crystal & symmetry & case & theory & remark & result \\
\hline
gallium nitride (GaN) & - & lithium–hydrogen defect pair ($\mathrm{Li_{Ga}}$–$\mathrm{H_{i}}$), total magnetic moment 2 μB for q = +1 and 1 μB for q = 0 & HSE06 + one-dimensional multiphonon theory & the carrier changes its orbital on the way; from an extrapolated curve; such values missed their lab check badly, and real capture can be far faster & σ$_{p}$ (direct multiphonon, 300 K, q = 0) 4.7e-16 cm²; σ$_{p}$ (direct multiphonon, 150 K, q = 0) 1.2e-16 cm²; σ$_{p}$ (direct multiphonon, 450 K, q = 0) 8.8e-16 cm²; hole capture coefficient C$_{p}$ at room temperature by direct multiphonon capture, initial charge state 0 4.7e-09 cm³/s; thermal activation energy of σ$_{p}$ near 300 K, hole capture by the defect in charge state 0 0.05 eV \\
beta-silicon nitride & - & substitutional iron impurity at the silicon site (FeSi), total magnetic moment 5 μB for q = -1 and 4 μB for q = -2 & r²SCAN + one-dimensional multiphonon theory with HSE06 coupling & other routes probably dominate; such values missed their lab check badly, and real capture can be far faster & direct multiphonon electron capture cross-section at room temperature, charge state -1 3.8e-21 cm² \\
monoclinic hafnium oxide & - & substitutional copper impurity at the hafnium site (CuHf), net spin moment: 1 μB for charge 0, 2 μB for charge -1, metastable defect configuration for charge 0 & r²SCAN + one-dimensional multiphonon theory with HSE06 coupling & the same atoms are lower as another defect; may be a broken-symmetry spin state; the spin is unsure; the host also self-traps holes; from an extrapolated curve; other routes probably dominate; such values missed their lab check badly, and real capture can be far faster & σ$_{p}$ (direct multiphonon, 300 K, q = -1) 1.3e-17 cm² \\
IGZO (InGaZnO$_{4}$) & P2/m & vacancy–vacancy defect pair (VO–VO), ordered-cation model, O site with local environment Ga×2, Zn×2, mean 1.99 Å, and O site with local environment Ga×2, Zn×2, mean 1.99 Å, N↑ − N↓ equivalent to 1 μB at q = +1 and 0 μB at q = 0, q = +1 not in its lowest-energy configuration but a metastable one & r²SCAN + one-dimensional multiphonon theory with HSE06 coupling & one charge is never the lowest (negative U); other routes probably dominate; such values missed their lab check badly, and real capture can be far faster & direct multiphonon electron capture cross-section at room temperature, charge state +1 1.1e-17 cm² \\